compound & symmetry & case & theory & remark & result & measured \\
\hline
intermetallic W3Au & Pm-3n, cubic & - & AM05 & doubtful & electronic density of states near the Fermi level (within about 0.2 eV) 0.625 states/eV per atom & - \\
gadolinium nickel germanide GdNi2Ge2 & I4/mmm, tetragonal & - & PBEsol & - & electronic density of states near the Fermi level (within about 0.2 eV) 0.718 states/eV per atom; electron spin polarization in an energy window around EF -13.20 %; maximum local spin moment 6.810 μB & - \\
SnZrSe2Te2 & Cm & -1.2% biaxial strain in the (100) plane & LDA & - & electronic density of states near the Fermi level (within about 0.2 eV) 0.272 states/eV per atom & - \\
intermetallic NbRuFeIn & F-43m, cubic & (001)-plane biaxial strain: +3% & LDA & - & electronic density of states near the Fermi level (within about 0.2 eV) 0.333 states/eV per atom; Fermi-surface average of vF 1.993 10⁵ m/s & - \\
copper chromium telluride CuCrTe2 & R-3m, rhombohedral & - & PBEsol & - & electronic density of states near the Fermi level (within about 0.2 eV) 0.171 states/eV per atom; Fermi-surface average of vF 3.030 10⁵ m/s; electron spin polarization in an energy window around EF 68.67 %; modulus of rigidity (Hill average) 12.19 GPa; E_VRH 33.95 GPa; elastic stiffness coefficient c11 61.31 GPa & - \\
intermetallic NbV4Ir & F-43m, cubic & - & PBEsol & - & electronic density of states near the Fermi level (within about 0.2 eV) 1.269 states/eV per atom; modulus of rigidity (Hill average) 82.45 GPa; E_VRH 220.4 GPa; elastic stiffness coefficient c11 331.6 GPa; elastic stiffness coefficient c12 171.9 GPa; elastic stiffness coefficient c44 84.25 GPa & - \\
PtCu & P213 & - & LDA & - & electronic density of states near the Fermi level (within about 0.2 eV) 0.791 states/eV per atom & - \\
Ta2N & P-31m & -1.2% uniaxial strain along [1-100] & HSE12 & - & electronic density of states near the Fermi level (within about 0.2 eV) 0.237 states/eV per atom; strain-induced change in total energy 2.436 meV atom⁻¹; axial stress under uniaxial loading (tensile positive) -5.003 GPa & - \\
intermetallic HfNiAl & P-62m, hexagonal & uniaxially strained by -3.6% along [1-100] & r2SCAN & - & electronic density of states near the Fermi level (within about 0.2 eV) 0.460 states/eV per atom; axial stress under uniaxial loading (tensile positive) -3.179 GPa & - \\
Mo3Rh2Cu3 & R32 & - & HSE06 & - & electronic density of states near the Fermi level (within about 0.2 eV) 0.552 states/eV per atom & - \\
platinum palladium silicide PtPdSi & P4/nmm, tetragonal & - & r2SCAN & - & electronic density of states near the Fermi level (within about 0.2 eV) 0.177 states/eV per atom; energy relative to the Pnma phase 87.34 meV atom⁻¹ & - \\
NbSn2S3Se3 & R3, rhombohedral & at a pressure of 4 GPa & r2SCAN & doubtful: the average over energy may be far from the value at the Fermi level itself, and can even change the other way & electronic density of states near the Fermi level (within about 0.2 eV) 0.223 states/eV per atom & - \\
intermetallic Ti2Ta5 & R-3m, rhombohedral & under uniaxial strain of +2% in the [11-20] direction, other dimensions fixed & PBEsol & - & electronic density of states near the Fermi level (within about 0.2 eV) 1.677 states/eV per atom; strain-induced change in total energy 5.115 meV atom⁻¹; axial stress under uniaxial loading (tensile positive) 4.750 GPa & - \\
hafnium zirconium nitride HfZr4N5 & I4/mmm, tetragonal & (110)-plane biaxial strain: +1.5% & LDA (VWN) & - & electronic density of states near the Fermi level (within about 0.2 eV) 0.335 states/eV per atom & - \\
Hf3NbC2Si2 & P3m1, trigonal & uniaxially strained by +1.5% along [1-100] & r2SCAN & - & electronic density of states near the Fermi level (within about 0.2 eV) 0.432 states/eV per atom; strain-induced change in total energy 1.735 meV atom⁻¹; axial stress under uniaxial loading (tensile positive) 2.640 GPa & - \\
Sc2Mn4SiGeC2 & Amm2 & +2.25% shear strain between [100] and [001] & r²SCAN+rVV10 & - & electronic density of states near the Fermi level (within about 0.2 eV) 0.410 states/eV per atom; electron spin polarization in an energy window around EF -13.76 %; maximum local spin moment 1.878 μB & - \\
intermetallic VFePdNi & P2/m, monoclinic & at the lattice parameters of MnFePdNi & optB88-vdW & - & electronic density of states near the Fermi level (within about 0.2 eV) 1.042 states/eV per atom; Fermi-surface average of vF 2.609 10⁵ m/s; electron spin polarization in an energy window around EF -11.35 %; maximum local spin moment 2.449 μB & - \\
platinum palladium nickel germanide PtPd2NiGe4 & Pm, monoclinic & under uniaxial strain of +4.5% in the [001] direction, other dimensions fixed & HSE06 & - & electronic density of states near the Fermi level (within about 0.2 eV) 0.254 states/eV per atom & - \\
zirconium platinum boride Zr2Pt6B & Fm-3m, cubic & - & optB88-vdW & - & electronic density of states near the Fermi level (within about 0.2 eV) 1.112 states/eV per atom & - \\
intermetallic Zn6Sn & R-3m, rhombohedral & - & LAK & - & electronic density of states near the Fermi level (within about 0.2 eV) 0.269 states/eV per atom & - \\
intermetallic Sc4Co2NiZn & R-3m, rhombohedral & uniaxially strained by +1.5% along [1-100] & PBEsol & - & electronic density of states near the Fermi level (within about 0.2 eV) 0.700 states/eV per atom; strain-induced change in total energy 1.361 meV atom⁻¹; axial stress under uniaxial loading (tensile positive) 1.799 GPa & - \\
tetrataenite (FeNi) & - & - & PBEsol+SOC & - & electronic density of states near the Fermi level (within about 0.2 eV) 0.645 states/eV per atom; maximum local spin moment 2.557 μB; largest single-atom μ_orb (magnitude) 0.052 μB & Fe0.5Ni0.5 (alloy, Fm-3m): ordered moment 2.6 μB (for Fe, neutron diffraction and magnetometry) \\
ZnSbAs & P3m1, trigonal & (0001)-plane biaxial strain: -3% & HSE06 & - & electronic density of states near the Fermi level (within about 0.2 eV) 0.285 states/eV per atom; Fermi-surface average of vF 11.02 10⁵ m/s & - \\
lead tin zinc telluride Pb2SnZnTe4 & P4/mmm, tetragonal & - & SOGGA & - & electronic density of states near the Fermi level (within about 0.2 eV) 0.227 states/eV per atom & - \\